Calculated properties

The etch step H2O2(g) → OH (on the site's neighbour Si) + OH (on the site's own Si), with the surface's Si-Si parted (the first reaction of H2O2 near the Si-O back bond of (*O)2(*SiH)SiH; O inserted in two of its back bonds) on H-Si(100) surface (2×1, 1 H on each dimer atom) (1.18 nm² cell) was studied in r2SCAN+rVV10, where its change in outward dipole moment per cell from the initial surface to the transition state equals -0.11 e Å, its TS Hirshfeld charge (reacting Si atom) equals 0.37 e and its Δμ_⊥ per cell (initial surface → adsorbed products, outward positive) equals 0.15 e Å.
Within r2SCAN+rVV10, the etch step (*N)SiF3 + HF(g) + H2O(g) → *NH + H2O(g) + SiF4(g) (HF breaking the last Si-N back bond, with H2O as the proton's relay; once the site has reacted with 2 HF) on β-Si3N4(0001) with 6.0 OH and 6.0 NH per nm² (1.50 nm² cell) (remark: the surface is metastable, as it has a lower form) is found to have a Δμ_⊥ per cell (outward positive, post-step minus pre-step surface, any gas product gone) of 0.04 e Å.
Within r2SCAN+rVV10, the etch step (*O)3SiF + HF(g) + MeOH(g) → (*O)2SiF2 + *OH + CH3OH(g) (HF breaking the Si-O back bond, with MeOH as the proton's relay) on α-cristobalite SiO2(101) surface with 4.9 single silanols/nm² (1.63 nm² cell) is found to have a Δμ_⊥ per cell (outward positive, post-step minus pre-step surface, any gas product gone) of -0.20 e Å.
The etch step (*Ge)2SiCl2 + HCl(g) → (*Ge)SiCl3 + *GeH (HCl breaking the Si-Ge back bond; once the site has reacted with 1 HCl) on (2×1) Si0.5Ge0.5(100) with one chlorine atom chemisorbed on each atom of the surface dimers (at the Si that starts bonded to Cl at 2.05, Cl at 2.07, Ge at 2.40 and Ge at 2.41 Å, whose 2.41 Å bond breaks, 1.22 nm² cell) was studied in r2SCAN+rVV10 (remark: includes the strain of a crowded layer; one random arrangement of the alloy), where its change in outward dipole moment per cell from the initial surface to the transition state equals -0.01 e Å, its TS Hirshfeld charge (reacting Ge atom) equals 0.04 e, its TS Hirshfeld charge (reacting Si atom) equals 0.21 e, its TS Hirshfeld charge (reacting Cl atom) equals -0.04 e and its TS Hirshfeld charge (reacting H atom) equals -0.01 e.